| Formula | Symmetry | Case | Theory | Electron affinity [eV] |
|---|---|---|---|---|
| Bi4Sb2SeTe8 | - | nanosheet | DFT-PBEsol | 4.49 |
| thallium triiodide | Pnma, no. 62 | (0 1 0) face, 9.3 Å thick layer | DFT (r2SCAN) | 4.58 |
| sodium tetraiodoaluminate | I-4, no. 82 | (1 0 0) face, 14.3 Å thick layer | hybrid DFT (HSE06) | 2.37 |
| rubidium hydrosulfide | Cmcm, no. 63 | (1 0 0) face, 7.3 Å thick layer | BLYP | 1.23 |
| GaIn3SSe3 | - | nanosheet | r²SCAN+D3(BJ)-ATM | 4.30 |
| PtSe4Te | - | nanosheet | DFT-PBEsol | 4.45 |
| MgAgInSe3 | Cm | (010) surface, 8.5 Å film | DFT (r2SCAN) | 4.12 |
| F6LiRbRu | P312, no. 149 | (11-20) face, 7.9 Å thick layer | DFT-PBEsol | 6.01 |
| germanium diiodide | P6_3mc, no. 186 | nanosheet, 2L | MS0 | 3.62 |
| calcium iodide | R-3m, no. 166 | nanosheet, 1 layer thick | DFT-PBEsol | 2.91 |
| GeTe4Zn2 | I-42m, no. 121 | (1 0 1) face, 21.3 Å thick layer | DFT (r2SCAN) | 4.40 |
| silver metaborate | C2/c, no. 15 | (0 0 1) face, 11.4 Å thick layer | HSE03 | 4.02 |
| Cs2HPbSb | P2_1/m, no. 11 | (0 1 0) face, 9.3 Å thick layer | PBEsol+D3(BJ) | 2.07 |
| SnGe4Si | Cm | (010) surface, 4.1 Å film, hydrogen-capped | DFT (r2SCAN) | 2.91 |
| O3VZn | P-1, no. 2 | (0 0 1) face, 19.9 Å thick layer | vdW-DF-C09 | 4.17 |
| ScAlO3 perovskite | Pnma | (100) surface, 10.4 Å film | DFT-PBEsol | 3.16 |